DFT results

InGaZnO4 (amorphous, low density, 5.24 g/cm³), O atom (bonded to 2 In and 1 Zn; 3.81 Å from the defect) at interstitial H (charge +1; as a hydroxyl; nearest metals Ga at 2.5 Å, Ga at 2.6 Å, Zn at 2.6 Å, In at 2.7 Å and Ga at 2.9 Å)
functional: r²SCAN
remark: not checked against measurements; a learned potential made the glass; without the cell's charged background, about 0.2 eV higher per unit of positive charge; with the core hole its sign may differ
initial-state O 1s core-level binding energy shift relative to the O average in the defect-free film: -0.27 eV
initial-state ΔBE(O 1s) vs. the same atom without the defect: -0.01 eV